Simulation summary

formula; space group; case; experiment; functional; result
tetragonal LiScSe2; I4_1/amd; ISPIN = 1; -; r2SCAN meta-GGA; "ρ_calc 4.26 g/cm^3; E_coh per atom 4.46 eV/atom"
tetragonal CaFeN; P4_2/mmc; -; -; r2SCAN meta-GGA; "ρ_calc 3.90 g/cm^3; formation energy with respect to competing phases 32 meV atom⁻¹; total density of states (TDOS) at E_F 0.01 per eV per atom"
CsRbPbSnBi2; P212121; -; -; r2SCAN meta-GGA; "ρ_calc 5.78 g/cm^3; formation energy with respect to competing phases 28 meV atom⁻¹; E_coh per atom 2.37 eV/atom"
tetragonal AlPS4; P-42c; -; -; r2SCAN+rVV10; "ρ_calc 2.15 g/cm^3; formation energy with respect to competing phases -16 meV atom⁻¹; E_coh per atom 3.94 eV/atom"
tetragonal AlBe2CuTe4; I-42m; -; -; r2SCAN+rVV10; "ρ_calc 5.18 g/cm^3; formation energy with respect to competing phases 17 meV atom⁻¹; E_coh per atom 3.61 eV/atom"
monoclinic Cu5Li2S5; C2; -; -; DFT (PBEsol); "ρ_calc 4.46 g/cm^3; formation energy with respect to competing phases 26 meV atom⁻¹; total density of states (TDOS) at E_F 0.52 per eV per atom"
orthorhombic CeHf2O7Sr; Imma; -; -; r2SCAN meta-GGA; "ρ_calc 7.66 g/cm^3; formation energy with respect to competing phases 48 meV atom⁻¹; E_coh per atom 7.15 eV/atom"
orthorhombic NiO4Pd3; Pmna; -; -; r2SCAN+U; "ρ_calc 7.59 g/cm^3; formation energy with respect to competing phases 39 meV atom⁻¹"
LiMg6InS8; Fm-3m; -; -; r2SCAN meta-GGA; "ρ_calc 3.06 g/cm^3; formation energy with respect to competing phases 15 meV atom⁻¹; E_coh per atom 3.89 eV/atom"
triclinic Cl10Sn7Te2; P1; -; -; r2SCAN+rVV10; "ρ_calc 4.41 g/cm^3; formation energy with respect to competing phases 44 meV atom⁻¹; E_coh per atom 3.21 eV/atom"
orthorhombic LiN3Ti2; Immm; -; -; r2SCAN meta-GGA; "ρ_calc 4.31 g/cm^3; formation energy with respect to competing phases -18 meV atom⁻¹; E_coh per atom 5.83 eV/atom"
V2Ru4ZnSn; P4/mmm; -; -; HSE06 hybrid DFT; "ρ_calc 10.34 g/cm^3; formation energy with respect to competing phases -6 meV atom⁻¹"
orthorhombic IrSi; -; -; density 13.067 g/cm³ (MnP type, X-ray density); r2SCAN meta-GGA; "ρ_calc 12.95 g/cm^3; E_coh per atom 6.63 eV/atom; total density of states (TDOS) at E_F 0.349 per eV per atom"
rhombohedral Pd3S; R32; -; Pd3S (orthorhombic high-temperature phase, Ama2): density 9.57 g/cm³ (quenched, X-ray); r2SCAN meta-GGA; "ρ_calc 8.51 g/cm^3; formation energy with respect to competing phases 194 meV atom⁻¹; E_coh per atom 3.89 eV/atom; total density of states (TDOS) at E_F 0.70 per eV per atom"
NaLi(N3)2; Pnma; -; -; r2SCAN+rVV10; "ρ_calc 1.82 g/cm^3; formation energy with respect to competing phases 49 meV atom⁻¹; E_coh per atom 4.11 eV/atom"
cubic AlBe4Co; F-43m; -; -; r2SCAN meta-GGA; "ρ_calc 3.88 g/cm^3; formation energy with respect to competing phases -140 meV atom⁻¹; E_coh per atom 4.24 eV/atom"
Ba2LaGaSe5; Ima2; -; -; SCAN; ρ_calc 5.57 g/cm^3
rhombohedral BaCoO8S2; R-3; -; -; r2SCAN+U; "ρ_calc 4.23 g/cm^3; formation energy with respect to competing phases 12 meV atom⁻¹"
cubic Au2PaSn; Fm-3m; -; -; DFT (PBEsol); "ρ_calc 14.62 g/cm^3; formation energy with respect to competing phases 0 meV atom⁻¹; total density of states (TDOS) at E_F 1.22 per eV per atom"
tetragonal CaFSr; P4/nmm; -; -; r2SCAN meta-GGA; "ρ_calc 2.44 g/cm^3; formation energy with respect to competing phases 64 meV atom⁻¹; E_coh per atom 3.64 eV/atom; total density of states (TDOS) at E_F 0.61 per eV per atom"
tetragonal Cu2Na2Se4Ti; P4_2/mcm; -; -; r2SCAN+rVV10; "ρ_calc 4.49 g/cm^3; formation energy with respect to competing phases 25 meV atom⁻¹; E_coh per atom 3.88 eV/atom"
monoclinic CuMoO4; P2_1/c; -; -; r2SCAN+U; "ρ_calc 4.35 g/cm^3; formation energy with respect to competing phases 26 meV atom⁻¹"
triclinic CoIr2KTe8; P-1; -; -; r2SCAN meta-GGA; "ρ_calc 7.12 g/cm^3; formation energy with respect to competing phases 47 meV atom⁻¹; E_coh per atom 3.52 eV/atom"
hexagonal NV; P6_3/mmc; -; "NV (Fm-3m): density 6.1 g/cm³ (300 K); NV (NaCl type, Fm-3m): cohesive energy 6.34 eV per atom"; r2SCAN meta-GGA; "ρ_calc 6.11 g/cm^3; formation energy with respect to competing phases 112 meV atom⁻¹; E_coh per atom 5.97 eV/atom; total density of states (TDOS) at E_F 0.34 per eV per atom"
rhombohedral Ba4CrLiO12Re2; R-3m; -; -; r2SCAN+U; "ρ_calc 7.47 g/cm^3; formation energy with respect to competing phases 9 meV atom⁻¹; total density of states (TDOS) at E_F 0.31 per eV per atom"
tetragonal AlInS2; I4/mcm; -; -; r2SCAN+rVV10; "ρ_calc 3.76 g/cm^3; formation energy with respect to competing phases 80 meV atom⁻¹; E_coh per atom 4.07 eV/atom"
cubic Hg3MgTe4; P-43m; -; -; r2SCAN+rVV10; "ρ_calc 6.86 g/cm^3; formation energy with respect to competing phases 13 meV atom⁻¹; E_coh per atom 2.12 eV/atom"
KPtBi; P-6m2; -; -; r2SCAN+rVV10; "ρ_calc 7.94 g/cm^3; formation energy with respect to competing phases 170 meV atom⁻¹; E_coh per atom 3.41 eV/atom; total density of states (TDOS) at E_F 0.71 per eV per atom"
orthorhombic Ag2CsMn6Te8Tl; Pmc2_1; -; -; r2SCAN+rVV10; "ρ_calc 5.35 g/cm^3; formation energy with respect to competing phases 14 meV atom⁻¹; E_coh per atom 3.36 eV/atom"
rhombohedral Cl4Cu7S3; R3; -; -; r2SCAN meta-GGA; "ρ_calc 4.32 g/cm^3; formation energy with respect to competing phases 8 meV atom⁻¹; E_coh per atom 3.43 eV/atom; total density of states (TDOS) at E_F 0.54 per eV per atom"
FeRh15O24; R3; -; -; r2SCAN+U; "ρ_calc 7.79 g/cm^3; formation energy with respect to competing phases 12 meV atom⁻¹"
orthorhombic C4Pa3Th; Cmmm; -; -; DFT (PBEsol); "ρ_calc 12.24 g/cm^3; formation energy with respect to competing phases 16 meV atom⁻¹; total density of states (TDOS) at E_F 0.80 per eV per atom"